We ran HSE06 + one-dimensional multiphonon theory on a H interstitial paired with O at the C position (H(i)–O(C)) in 4H-CSi (k-type C site, M = 0 μB (q = +1), M = 1 μB (q = 0), metastable structure at q = +1) (remark: the carrier changes its orbital on the way; from an extrapolated curve; near or past the s-wave limit, so it only shows fast capture; such values missed their lab check badly, and real capture can be far faster) and found that its direct multiphonon electron capture cross-section at 300 K, charge state +1 is 9.8e-14 cm², its direct multiphonon electron capture cross-section at 150 K, charge state +1 is 2e-13 cm², its direct multiphonon electron capture cross-section at 450 K, charge state +1 is 6.4e-14 cm², its electron capture coefficient Cn at 300 K by direct multiphonon capture, initial charge state +1 is 1.9e-06 cm³/s and its Ea of the electron capture cross section around 300 K, defect initially in charge state +1 is -0.03 eV.
When the reaction O-H* + Zr(NEtMe)4 → O-Zr(NEtMe)3* + HNEtMe (first ligand exchange) on La2O3 (0001) (hexagonal, hydroxylated, 10.0 OH/nm²) (1.20 nm² simulation cell) is calculated with ωB97M-V//r2SCAN+rVV10 (remark: r2SCAN+rVV10 missed its lab check on barriers; crowded by its periodic images; includes a rearrangement after desorption), the energetic span of the reaction path, desorption included (largest rise from any state to a later one) is 0.34 eV.
We ran LAK on r2SCAN geometries on a Ga atom (bonded to 4 O at 1.76 to 2.14 Å) in am-Ga2O3 (defect-free, melt-quenched sample 5) (remark: such values missed their lab check; a learned potential made the glass) and found that its C_Q (e²qQ/h) of ⁷¹Ga is 39.7 MHz.
When a Ga atom (bonded to 4 O; 3.40 Å from the defect) at an O vacancy (charge +2; the missing O was bonded to 1 In and 3 Ga; nearest metals In at 2.0 Å, Ga at 2.3 Å, Ga at 2.3 Å, Ga at 2.6 Å and Ga at 3.4 Å) in amorphous oxide with a metal composition of In:Ga:Zn = 1:2:1 is calculated with HSE06 on r2SCAN geometries (remark: such values missed their lab check; a learned potential made the glass; includes a lasting rearrangement of the glass), the C_Q (e²qQ/h) of ⁷¹Ga is 9.5 MHz.
When SiH4* → SiH3* + H* on Mo(110) already carrying 6.2 × 10¹⁴ I adatoms/cm² (periodic surface cell of 1.12 square nanometres) is calculated with harmonic transition-state theory on r2SCAN+rVV10//rev-vdW-DF2 (remark: the same calculation in rev-vdW-DF2 missed its lab check on clean surfaces' barriers; any barrier to entering the layer is left out; the saddle is mainly another motion than the bond's breaking), the log10 of the reactive sticking coefficient at 300 °C, neglecting site blocking by the layer is -1.7.
When SrTiO3 (perovskite, 8 f.u. cell, 1 Pb in place of Sr) (stress-free, space group R3, pseudocubic axes a ≤ b ≤ c, single domain at 0 K and fixed strain) is calculated with r2SCAN+rVV10 with PBEsol's Born charges and ε∞ (remark: this method missed its lab check; a very soft mode makes the permittivity uncertain along one axis; the cell is polar, so this may be a frozen ferroelectric's response; omits the quantum motion that keeps real SrTiO3 non-polar), the average static dielectric constant is 245, the static κ along the a axis is 245, the static dielectric tensor component εbb is 245 and the c-axis static κ is 245.
When Al on In's site with added F near the interface of amorphous HfO2 on amorphous In2O3 (0.3 Å into the amorphous In2O3 from interface 1) is calculated with HISS (remark: one site in one model; the passivant doesn't stay bonded at the defect; not checked against measurements), the F binding energy with EF at midgap of a-In2O3 (free-atom reference, positive = bound) is 1.92 eV and the binding energy of F relative to a free F atom (positive if bound), Fermi level at the CBM of amorphous In2O3 is 3.40 eV.
When the gas-phase reaction between ScBr3 and GeH3 yielding ScBr2 and GeH3Br by abstraction is calculated with PBE0-D3(BJ)//ωB97X-D3(BJ) (remark: the same calculation in ωB97M-V missed its lab check on transition metals' reaction enthalpies), the enthalpy of reaction at 298 K is 77.3 kJ mol⁻¹.
We ran PBEsol on HSE06 geometries on Nb on Hf's site next to interstitial O in monoclinic HfO2 (P21/c) (charge 0, spin 1/2, about C1 symmetry, nucleus: Hf with 8 O at 2.04 to 2.36 Å, 2.18 Å from the atom with the most spin) (remark: this charge is never the stable one) and found that its net unpaired spin inside the atomic Voronoi polyhedron is -0.009 electrons.
We ran PBEsol on rescaled r2SCAN geometries (VASP) on Sb on Al's site at the intrinsic stacking fault on (111) in AlSb (F-43m) (charge 0, relative to its site in the bulk) (remark: not checked against measurements) and found that its site energy at 0.5 Å from the fault center toward the cation face (hexagonal stacking) is -0.188 eV and its relative defect energy ΔE at a hexagonal (h) site 3.1 Å from the fault mid-plane towards the anion-polar face is -0.035 eV.
When an O atom (bonded to 2 In and 1 Ga; 2.63 Å from the defect) at interstitial H (charge -1; as H on metal; nearest metals Ga at 1.8 Å, In at 2.0 Å, In at 2.1 Å, Ga at 3.0 Å and Ga at 3.6 Å) in amorphous oxide of In and Ga in the atomic ratio 1:2 is calculated with r²SCAN (remark: such values missed their lab check; a learned potential made the glass; usually not the lowest form at this charge), the nuclear quadrupole coupling constant C_Q of ¹⁷O is 5.96 MHz and the ηQ is 0.27.
When the aqueous cleavage of the Y-O bond of YCl2(H2O)-OY(OH)2(H2O) (a cluster model of Y2O3) by HF with H3O⁺ (3 further explicit waters, etchant at 1 mol/L, its parts already together, a path on which the metal first binds the new group) is calculated with ωB97M-V/C-PCM//B3LYP-D4 (remark: this method missed its lab check; the change with temperature is unreliable; the metal has fewer neighbors than in many solids, so may react far more easily than its film; the metal may hold too few waters; ωB97M-V's barriers on metals are below measured ones; forms with a further bridge, which can be much lower, were left out), the log10 of the Eyring rate constant per bond (s⁻¹) at 80 °C and 1 M preassociated etchant is 9.6.